DFT results

We ran vdW-DF2 on Pt4AlGa3Ge4 (space group P-43m) (+2% uniaxial strain along [001]) and found that its volume per atom is 20.6 Å³/atom. When AuPdBa2P2 (space group P-6m2) (at 2 GPa) is calculated with DFT-HSE06 (remark: without LO-TO splitting), the highest Γ-point phonon frequency is 256 cm^-1.